Simulation summary

formula  method  remark  result
P63/mmc Ti3SiC2(0001) on Fm-3m CoSi2(110)  r2SCAN+rVV10  -  ideal work of separation (W_sep) 4.82 J m⁻²; shortest interatomic distance across the interface 2.31 Å; ΔΦ (Ti3SiC2 relative to CoSi2) -0.18 eV
P6/mmm NbAu2(11-20) on I4/mmm BaO2(001)  r2SCAN+rVV10 with HSE06 band edges  this method failed a lab check: a barrier's change between two metals on one substrate  n-SBH 3.10 eV; p-SBH 0.76 eV
body-centered cubic Nb(110)/tetragonal ZnGeAs2(110)  r2SCAN+rVV10 with HSE06 band edges  this method failed a lab check: a barrier's change between two metals on one substrate  n-SBH 0.53 eV; p-SBH 0.49 eV
interface between largely disordered PtSc and a-HfO2  r2SCAN with HSE06 band edges  a learned potential made the glass; doubtful  p-SBH 4.447 eV
Fm-3m TaC(100) on Fm-3m HfC(100)  r2SCAN+rVV10  -  ideal work of separation (W_sep) 4.51 J m⁻²; shortest interatomic distance across the interface 2.22 Å; ΔΦ (TaC relative to HfC) -0.42 eV
orthorhombic Zn2SnO4(010) [spinel (110)] with a trigonal Te(10-10) overlayer  r2SCAN+rVV10 with HSE06 band edges  -  valence band offset (Te relative to Zn2SnO4) 2.29 eV; conduction band offset (Te relative to Zn2SnO4) -0.11 eV
Zr2Ni on AlGaN2(000-1)  r2SCAN with HSE06 band edges  this method failed its lab check  n-SBH 1.68 eV; p-SBH 2.50 eV
LaPd5/InP(100) metal-semiconductor junction  DFT-r2SCAN  -  interface energy -0.44 J m⁻²
single-layer BiOCl/HfSiS interface  r2SCAN+rVV10 with HSE06 band edges  this method failed a lab check: a barrier's change between two contacts, against spectra  p-SBH 3.444 eV
Pm-3m ScPt3(100) on Amm2 BaTiO3(100)  r2SCAN+rVV10  -  shortest interatomic distance across the interface 2.28 Å; interface dipole Δ 0.19 eV
CuZn(110) on Nb-ended NbB2(0001) (aluminium diboride structure)  r2SCAN+rVV10  -  separation work 4.04 J m⁻²; work of adhesion (limited to the metal's work of cohesion) 3.23 J m⁻²; equilibrium contact angle 0 °; film–substrate separation 2.18 Å
a-Mg0.6Hf0.4O0.85N0.37 in contact with SiGe  r2SCAN with hybrid band edges  a learned potential made the glass; this method failed its lab check  conduction band offset (Mg0.6Hf0.4O0.85N0.37 relative to SiGe) 1.57 eV; valence band offset (SiGe relative to Mg0.6Hf0.4O0.85N0.37) 1.868 eV